* In DB (neighbors: 2 P, 1 O) near the Al<sub>2</sub>O<sub>3</sub>/InP(001) interface (In-terminated InP), 0.5 Å into the InP from interface 1, the upper cation-terminated (001) face of InP against Al2O3, total charge +1, reaction: In-H + H in a bond of the channel → bare In + H2: DFT (r2SCAN) (remark: one path at one site in one model; the bonds that change differ from those named; an end point may not be fully relaxed; not checked against measurements) energy of the transition structure minus the summed energies of a lone neutral dangling bond, a gas-phase H<sub>2</sub> molecule and a hole at the InP VB maximum -0.10 eV, final-state energy E<sub>FS</sub> measured from the separated neutral dangling bond, gas-phase H<sub>2</sub> and hole at the top of the InP valence band -1.20 eV